When CH3CCHC(CH2)O* dissociation to CH3CCHC(CH)O* + H* at the (321) surface of molybdenum is calculated with harmonic transition-state theory on RPBE//rev-vdW-DF2, the log10 of the forward rate constant in s⁻¹ at 200 °C is 2.6, the log10 of the forward rate constant in s⁻¹ at 300 °C is 4.4, the log10 of the forward rate constant in s⁻¹ at 400 °C is 5.7 and the log10 of the backward rate constant in site⁻¹ s⁻¹ at 300 °C and unit coverages is 2.4. We ran harmonic transition-state theory on r2SCAN+rVV10//rev-vdW-DF2 on the reaction RuCp2* → Ru(Cp)* + (Cp)* on Ru(0001) precovered with 3.8 NH per nm² (surface cell area 1.59 nm²) (remark: the same calculation in rev-vdW-DF2 missed its lab check on clean surfaces' barriers; the saddle is mainly another motion than the bond's breaking; may be too fast, as any rise to the separated fragments isn't counted) and found that its log10 of the forward rate constant in s⁻¹ at 200 °C is 0.0, its log10 of the forward rate constant in s⁻¹ at 300 °C is 2.2, its log10 of the forward rate constant in s⁻¹ at 400 °C is 3.8 and its log10 of the reactive sticking probability at 300 °C, assuming no blocking by the layer is -6.7.